DFT results

We ran PBEsol on Zn3GaAlSe6 (R3m) and found that its lowest zone-centre optic mode frequency (negative when imaginary) is 27.63 cm⁻¹.

We ran PBEsol on rock-salt GaTe (Fm-3m) (+1.5% biaxial strain parallel to (001)) and found that its lowest zone-centre optic mode frequency (negative when imaginary) is 68.47 cm⁻¹.

We ran PBEsol on Al5NP4 (R3m) and found that its lowest zone-centre optic mode frequency (negative when imaginary) is 69.60 cm⁻¹.

When In4Se3S (R3m) (+1% uniaxial strain along [11-20]) is calculated with rVV10, the lowest zone-centre optic mode frequency (negative when imaginary) is 19.34 cm⁻¹.

When ordered Ga0.5Al0.5As0.5Sb0.5 (P3m1) is calculated with PET-OMAD-S (machine-learned potential), the lowest zone-centre optic mode frequency (negative when imaginary) is 36.18 cm⁻¹, the Tr(κ_L)/3 at 300 K is 14.72 W/(m·K), the κ_L (⊥ c, 300 K) is 17.07 W/(m·K), the lattice thermal conductivity parallel to c (300 K) is 10.03 W/(m·K) and the mean κ_lat of the monoisotopic crystal at T = 300 K is 14.92 W/(m·K).

We ran MACE-MPA-0 (machine-learned potential) on Ga2BiSbO8 (Immm) and found that its lowest zone-centre optic mode frequency (negative when imaginary) is 78.47 cm⁻¹.

We ran PBEsol on TiNiB (Cmcm) and found that its lowest zone-centre optic mode frequency (negative when imaginary) is 193.0 cm⁻¹, its λ is 0.299 and its conduction-electron mean free path at 300 K is 6.411 nm.

We ran PBEsol on NbV2C (Cmcm) and found that its lowest zone-centre optic mode frequency (negative when imaginary) is 176.5 cm⁻¹, its λ is 0.261 and its conduction-electron mean free path at 300 K is 7.927 nm.

When SrGaN (P4/nmm) is calculated with LDA, the lowest zone-centre optic mode frequency (negative when imaginary) is 71.07 cm⁻¹.

When BaSrMgB2S6 (Cm) (+2% biaxial strain parallel to (100)) is calculated with r2SCAN, the lowest zone-centre optic mode frequency (negative when imaginary) is -54.10 cm⁻¹, the mean high-frequency relative permittivity is 4.614 and the long-wavelength index of refraction (isotropic average) is 2.148.

When LiAgGa2S4 (I-42m) is calculated with HSE06, the lowest zone-centre optic mode frequency (negative when imaginary) is 63.11 cm⁻¹.

We ran r2SCAN on NbCuNi6 (Cmmm) (external pressure of 4 GPa) and found that its lowest zone-centre optic mode frequency (negative when imaginary) is 92.07 cm⁻¹.

We ran r2SCAN+D3(BJ) on BaHN (I4mm) and found that its lowest zone-centre optic mode frequency (negative when imaginary) is 170.9 cm⁻¹, its mean high-frequency relative permittivity is 4.540, its long-wavelength index of refraction (isotropic average) is 2.131 and its birefringence Δn (n_e − n_o) is -0.089.

When CaAuLiGe2 (I-4m2) is calculated with PET-OMat-S (machine-learned potential), the lowest zone-centre optic mode frequency (negative when imaginary) is 68.32 cm⁻¹.

When ordered In0.25Ga0.25Al0.5Sb0.5As0.5 (Cm) (+3.6% uniaxial strain parallel to [010]) is calculated with PBEsol, the lowest zone-centre optic mode frequency (negative when imaginary) is 38.36 cm⁻¹.

When ordered Mg0.5Zn0.5O (R3m) is calculated with PBEsol, the lowest zone-centre optic mode frequency (negative when imaginary) is 117.1 cm⁻¹, the Tr(κ_L)/3 at 300 K is 41.14 W/(m·K), the κ_L (⊥ c, 300 K) is 46.76 W/(m·K), the lattice thermal conductivity parallel to c (300 K) is 29.91 W/(m·K) and the mean κ_lat of the monoisotopic crystal at T = 300 K is 44.83 W/(m·K).